Computed values

HSE predicts that Si on O's site in tetragonal BaTiO3 (space group P4mm) (on the 1b site with 2 Ti neighbours at a mean 2.05 Å) (remark: the perfect host is probably unstable at 0 K; this charge state isn't settled) has a Si–O nearest-neighbour bond length for charge +6 of 1.62 angstrom and a displacement of Si from the lattice site in charge state +6 of 1.69 angstrom. detailed balance with unit sticking on rev-vdW-DF2 gives AlH$_{2}$I on Al-terminated D0₂₃-ZrAl$_{3}$(110) (remark: this method missed its lab check on binding energies) a log10 k$_{des}$(200 °C) in s⁻¹ of -6.5, a log10 k$_{des}$(300 °C) in s⁻¹ of -2.4 and a log10 k$_{des}$(400 °C) in s⁻¹ of 0.5. rev-vdW-DF2 predicts that an ordered monolayer of the phosphonic acid C6H7O3P (R-PO(OH)2 → RPO3H* + H*, R = phenyl, H* on a surface anion) on bare GaN(10-10) (3.04 molecules per nm², 1 per cell) (remark: this kind of calculation missed its lab check; such changes were mostly too negative; protons moved, so the layer isn't quite the equation's product) has a Φ$_{coated}$ − Φ$_{uncoated}$ (step in E$_{vac}$ at zero band bending) of 0.28 eV. r²SCAN gives a suspended (110)-oriented film, 1.17 nm in thickness, of niobium metal (space group No. 229) (5 atomic planes, ordered array of 6.4 F adatoms per nm² on the upper surface, at 300 K, current flow in the [1-1-1] direction, resolved by projecting onto atom-centered spheres) a relative contribution of adsorbed fluorine to the ballistic conductance of 0.5 %, a fraction of the ballistic conductance carried by layer 1 from the top of 18.3 %, a fraction of the ballistic conductance carried by layer 2 from the top of 16.9 %, a fraction of the ballistic conductance carried by layer 3 from the top of 22.1 %, a fraction of the ballistic conductance carried by layer 4 from the top of 18.8 % and a fraction of the ballistic conductance carried by layer 5 from the top of 23.4 %. rev-vdW-DF2 gives Cu(hfac)(vtms) adsorbed on Al-terminated θ-CuAl2(001) precovered with 1.6 hfac per nm² (1.83 nm² cell, hfac: hexafluoroacetylacetonate, vtms: vinyltrimethylsilane, SiC5H12) (remark: this method missed its lab check on clean surfaces; the surface itself rearranges; the layer rearranges into a higher form than its reference, and a lower one may exist; it may split as it lands; it binds differently on the clean surface) an E$_{ads}$ − E$_{ads}$(clean surface), positive if weaker of 0.85 eV. r²SCAN gives a periodically ordered alloy containing 1 As_W per 16 W lattice sites in tungsten (space group No. 229) (W$_{15}$As (Pm-3m), neutral cell, [100] uniaxial tension with lateral and shear stresses relaxed) a true stress σ at a tensile strain of 14.2% of 25.6 GPa, a true stress σ at a tensile strain of 15% of 25.5 GPa, a true stress σ at a tensile strain of 16.2% of 24.8 GPa and a true stress σ at a tensile strain of 17.5% of 23.8 GPa. HSE06 on r2SCAN geometries gives an O atom (bonded to 1 In and 2 Zn; 2.73 Å from the defect) at an O vacancy holding one H (charge -1; as H on metal; the missing O was bonded to 2 In, 1 Ga and 1 Zn; nearest metals Ga at 2.1 Å, In at 2.2 Å, Zn at 2.2 Å, In at 2.4 Å and Zn at 3.2 Å) in In-Ga-Zn oxide (amorphous, 1:3:2 metal atomic ratio) (remark: such values missed their lab check; a learned potential made the glass; it may ionize in a larger cell; metals trap two of the electrons, and in HSE06 such forms are almost never as stable as charge +1) a ¹⁷O quadrupolar coupling constant C_Q of 6.14 MHz. HSE predicts that Sc on Li's site in ferroelectric LiTaO3 (space group R3c) (with the pure elements as reservoirs) (remark: a hybrid suits this metal reservoir poorly; not checked against measurements) has a formation energy with the Fermi level at midgap of -4.56 eV, a ground-state defect charge for E$_{F}$ − E$_{V}$ = E$_{g}$/2 of 2 e and a defect formation energy ΔH$_{D}$,q (q = +2, E$_{F}$ = E$_{V}$) of -9.99 eV.